With DFT-r2SCAN, we obtain for the (11-20) surface of CoRu3Sb9Te3 (space group R3) (no spin) a surface energy γ of 0.89 J/m^2.
Calculations on the (110) facet of In8AsO8 (space group Fm-3m) with DFT-PBEsol yield a surface energy γ of 0.46 J/m^2.
With DFT-r2SCAN, we obtain for the (112) facet of AgBa2F8 (space group Immm) a surface energy γ of 0.30 J/m^2.
With DFT-r2SCAN, we obtain for the (011) facet of lanthanum strontium aluminate (space group P2_1/c) a surface energy γ of 1.11 J/m^2.
Calculations on the (031) surface of YTiTaO6 (space group P21/c) with DFT-r2SCAN yield a surface energy γ of 1.32 J/m^2.
With r²SCAN+rVV10, we obtain for the (01-1) facet of ReTa5Cs6OCl4F30 (space group P1) (remark: perhaps lowered by a distortion) a surface energy γ of 0.18 J/m^2.
With DFT-r2SCAN, we obtain for the (21-30) facet of Ni4FeGd (space group P6/mmm) a surface energy γ of 2.03 J/m^2.
Calculations on the (11-20) facet of Ti2AgLaO6 (space group R3) with DFT-r2SCAN yield a surface energy γ of 1.12 J/m^2.
Calculations on the (311) facet of thorium dodecaboride (space group Fm-3m) with DFT-r2SCAN yield a surface energy γ of 2.81 J/m^2.
Calculations on the (010) facet of Zn2Ge5N8 (space group Cmc2_1) with DFT-r2SCAN yield a surface energy γ of 1.25 J/m^2.
Calculations on the (110) facet of CuZrHf (space group P4/nmm) with DFT-r2SCAN yield a surface energy γ of 1.96 J/m^2.
With DFT-r2SCAN, we obtain for the (20-1) surface of SrPt2Ge2 (space group P21/c) a surface energy γ of 0.97 J/m^2.
Calculations on the (103) surface of Ni14BeGe5 (space group P4/nmm) (no spin) with DFT-r2SCAN yield a surface energy γ of 1.75 J/m^2.
With DFT-r2SCAN, we obtain for the (10-10) surface of 4H-InSb (space group P63mc) a surface energy γ of 0.49 J/m^2.
Calculations on the (211) surface of MgFeRhO4 (space group Imma) with r²SCAN+U (remark: may be polar) yield a surface energy γ of 1.73 J/m^2.
Calculations on the (100) facet of CoYC2 (space group Amm2) (without spin polarization) with DFT-r2SCAN yield a surface energy γ of 1.98 J/m^2.
With DFT-r2SCAN, we obtain for the (331) facet of BeLiSb (space group F-43m) a surface energy γ of 0.81 J/m^2.
With DFT-r2SCAN, we obtain for the (20-23) facet of ReW2C3 (space group P-6m2) a surface energy γ of 3.66 J/m^2.
Calculations on the (11-23) facet of NbZrPbTlO6 (space group R3m) with DFT-r2SCAN yield a surface energy γ of 0.81 J/m^2.
With r²SCAN+rVV10, we obtain for the (010) facet of CoPrCsS3 (space group Cmcm) a surface energy γ of 0.38 J/m^2.
Calculations on the (-111) facet of Al4MgTe7 (space group P1) with DFT-r2SCAN yield a surface energy γ of 0.36 J/m^2.
With DFT-r2SCAN, we obtain for the (211) facet of Co4MnY (space group I-4m2) a surface energy γ of 1.96 J/m^2.
Calculations on the (02-1) surface of HBO2 (space group P1) with DFT-r2SCAN yield a surface energy γ of 0.33 J/m^2.
Calculations on the (310) facet of OsTa3 (space group Pm-3n) with DFT-r2SCAN yield a surface energy γ of 3.24 J/m^2.